r2SCAN meta-GGA run on Mo substitution for Si at the (110) TB in MnP-type NiSi, Si-site substitution, d = 3.3 Å from the GB plane, GB area per solute 0.68 nm² (remark: not checked against measurements) finished: segregation energy E_seg (zero: solute substituting in bulk NiSi, negative: bound) = -0.48 eV